Simulation summary

Formula & Space group & Case & Method & Remark & Result & experiment \\
\hline
HfPtS$_{4}$ & C2/m, No. 12 & - & rVV10 & - & hole conductivity effective mass (directional harmonic mean) 0.824 mₑ & - \\
ordered Cd$_{0.25}$Zn$_{0.75}$S$_{0.25}$Se$_{0.75}$ & R3m, No. 160 & +2% uniaxial strain along [1-100] & DFT-r2SCAN & - & hole conductivity effective mass (directional harmonic mean) 0.324 mₑ; E$_{strain}$ 1.964 meV atom⁻¹; uniaxial stress (tension positive) 1.428 GPa & - \\
AlB$_{3}$N$_{4}$ & Imm2, No. 44 & - & r2SCAN+D3(BJ) & doubtful & hole conductivity effective mass (directional harmonic mean) 1.136 mₑ & - \\
AgBr & Cmcm & on the lattice of InBr & DFT-PBE & doubtful & hole conductivity effective mass (directional harmonic mean) 1.305 mₑ & unstrained AgBr (Fm-3m): hole mass = 1.71 m_e (single crystal, polaron mass; one of two values from band anisotropy, cyclotron resonance) \\
ordered AlTe$_{0.5}$Se$_{0.5}$ & R3m, No. 160 & - & r2SCAN+rVV10 & - & hole conductivity effective mass (directional harmonic mean) 0.367 mₑ & - \\
MgPbSe$_{2}$ & P3m1, No. 156 & - & DFT (LDA) & - & hole conductivity effective mass (directional harmonic mean) 0.506 mₑ & - \\
ordered MgZr$_{0.5}$Ti$_{0.5}$O$_{3}$ & R3, No. 146 & - & DFT-PBEsol & doubtful & hole conductivity effective mass (directional harmonic mean) 1.188 mₑ & - \\
ordered Ga$_{0.5}$In$_{1.5}$O$_{3}$ & Cm, No. 8 & +2.4% biaxial strain in the (001) plane, other dimensions held & DFT (LDA) & doubtful & hole conductivity effective mass (directional harmonic mean) 1.849 mₑ & - \\
ordered Mg$_{0.2}$Zn$_{0.8}$O & Cm, No. 8 & - & AM05 & - & hole conductivity effective mass (directional harmonic mean) 0.562 mₑ & - \\
ordered Cs$_{0.5}$Rb$_{0.5}$CuHfN$_{2}$ & I$\bar{4}$2m, No. 121 & - & DFT-PBE & doubtful: the gap is so narrow that the bands may be inverted & hole conductivity effective mass (directional harmonic mean) 1.513 mₑ & - \\
YScInN$_{3}$ & I4mm, No. 107 & +2% biaxial strain in the (100) plane & WC & - & hole conductivity effective mass (directional harmonic mean) 0.347 mₑ & - \\
brookite TiO2 & Pbca & +1.6% biaxial strain in the (010) plane, other dimensions held & DFT-PBEsol & - & hole conductivity effective mass (directional harmonic mean) 1.551 mₑ; E$_{strain}$ 7.021 meV atom⁻¹; average in-plane stress (σ$_{xx}$ + σ$_{yy}$)/2 (tensile > 0) 6.817 GPa & unstrained TiO2 (anatase, I41/amd): hole mass = 0.8 m_e \\
GaSc$_{5}$N$_{6}$ & P$\bar{6}$m2, No. 187 & -1.5% uniaxial strain along [0001] & DFT-PBEsol & - & hole conductivity effective mass (directional harmonic mean) 0.325 mₑ; E$_{strain}$ 2.785 meV atom⁻¹; uniaxial stress (tension positive) -4.689 GPa & - \\
Pb$_{2}$SnTiO$_{6}$ & P4/mmm, No. 123 & - & DFT-PBEsol & - & hole conductivity effective mass (directional harmonic mean) 0.467 mₑ & - \\
Ba$_{3}$Ti$_{2}$PbO$_{9}$ & Amm2, No. 38 & - & DFT-PBE & doubtful & hole conductivity effective mass (directional harmonic mean) 1.522 mₑ & - \\
MoSSe & P$\bar{6}$m2, No. 187 & - & PBE+D3(BJ) & - & hole conductivity effective mass (directional harmonic mean) 0.788 mₑ & - \\